| Compound | System | Theory | Remark | C_Q(⁶⁷Zn) [MHz] | EFG asymmetry parameter η |
|---|---|---|---|---|---|
| a-InGaZnO4 (cooling rate 3 K/ps) | Zn atom (bonded to 4 O; 3.51 Å from the defect) at an O vacancy (charge +2; the missing O was bonded to 1 In and 2 Ga; nearest metals Ga at 2.4 Å, Zn at 2.7 Å, Ga at 2.7 Å, In at 2.8 Å and Zn at 2.8 Å) | DFT-r2SCAN | such values missed their lab check; a learned potential made the glass | -25.2 | 0.26 |